At the r²SCAN+rVV10 level, tetragonal BeCdGe2P4 [I-4] shows a lattice thermal conductivity in its best direction at 300 K by the Boltzmann equation in r2SCAN of 21.68 W/(m K) and a rise in the lattice thermal conductivity in r2SCAN with dispersion forces at 300 K with one isotope of each element of 8.44 %.

According to r²SCAN+rVV10, tetragonal GaSi2Sb [I-42d] has a lattice thermal conductivity in its best direction at 300 K by the Boltzmann equation in r2SCAN of 57.62 W/(m K) and a rise in the lattice thermal conductivity in r2SCAN with dispersion forces at 300 K with one isotope of each element of 7.67 %.

According to r²SCAN+rVV10, monoclinic Rb2TeSe4 [C2/m] has a lattice thermal conductivity in its best direction at 300 K by the Boltzmann equation in r2SCAN of 1.41 W/(m K) and a share of the lattice thermal conductivity in r2SCAN with dispersion forces at 300 K that is left in grains of 50 nm of 78.5 %.

According to r2SCAN meta-GGA, cubic MgMo2O4 [F-43m] (temperature: 300) has a lattice thermal conductivity in its best direction at 300 K by the Boltzmann equation in r2SCAN of 11.12 W/(m K), a mean lattice thermal conductivity with one isotope of each element at 300 K by the Boltzmann equation in r2SCAN of 11.46 W/(m K), a share of the heat-carrying phonons' scattering that is by four-phonon collisions at 300 K by the Boltzmann equation in r2SCAN of 3.1 %, a free path beyond which half of the heat is carried at 300 K by the Boltzmann equation in r2SCAN of 85.1 nm, a lattice thermal conductivity along a at 300 K by the Boltzmann equation in r2SCAN of 11.12 W/(m K) and a lattice thermal conductivity along b at 300 K by the Boltzmann equation in r2SCAN of 11.12 W/(m K).

At the r2SCAN meta-GGA level, monoclinic CaSc2Te4 [C2/m] (temperature: 300) shows a lattice thermal conductivity in its best direction at 300 K by the Boltzmann equation in r2SCAN of 4.08 W/(m K), a mean lattice thermal conductivity with one isotope of each element at 300 K by the Boltzmann equation in r2SCAN of 3.04 W/(m K), a share of the heat-carrying phonons' scattering that is by four-phonon collisions at 300 K by the Boltzmann equation in r2SCAN of 5.1 %, a free path beyond which half of the heat is carried at 300 K by the Boltzmann equation in r2SCAN of 31.4 nm, a lattice thermal conductivity along a at 300 K by the Boltzmann equation in r2SCAN of 2.07 W/(m K) and a lattice thermal conductivity along b at 300 K by the Boltzmann equation in r2SCAN of 4.08 W/(m K).

At the r²SCAN+rVV10 level, LaSc3Te6 [P21/m] shows a lattice thermal conductivity in its best direction at 300 K by the Boltzmann equation in r2SCAN of 2.69 W/(m K).

According to r2SCAN meta-GGA, Sc2Se2S [C2/m] has a lattice thermal conductivity in its best direction at 300 K by the Boltzmann equation in r2SCAN of 4.52 W/(m K) and a share of the lattice thermal conductivity in r2SCAN at 300 K that is left in grains of 50 nm of 57.9 %.

At the r2SCAN meta-GGA level, orthorhombic ZnTeO4 [Pbcn] shows a lattice thermal conductivity in its best direction at 300 K by the Boltzmann equation in r2SCAN of 5.15 W/(m K).

According to r²SCAN+rVV10, trigonal AlSiCN [P3m1] has a lattice thermal conductivity in its best direction at 300 K by the Boltzmann equation in r2SCAN of 345.18 W/(m K) and a rise in the lattice thermal conductivity in r2SCAN with dispersion forces at 300 K with one isotope of each element of 2.67 %.

According to r2SCAN meta-GGA, Zn3BeSe4 [P-43m] has a lattice thermal conductivity in its best direction at 300 K by the Boltzmann equation in r2SCAN of 15.96 W/(m K).

At the r2SCAN meta-GGA level, orthorhombic Ba2InGaO5 [Imma] shows a lattice thermal conductivity in its best direction at 300 K by the Boltzmann equation in r2SCAN of 2.43 W/(m K).

According to r²SCAN+rVV10, Mg2TeS [I-42d] has a lattice thermal conductivity in its best direction at 300 K by the Boltzmann equation in r2SCAN of 8.57 W/(m K).